{"compound": "Mn-Pt-Au compound Mn3Pt7Au2", "space_group": "C222_1", "method": "r2SCAN", "net magnetic moment [μB per atom]": 1.12}
{"compound": "Ba8Bi3SbSe2", "space_group": "C2", "method": "r2SCAN", "formation energy [eV per atom]": -1.54}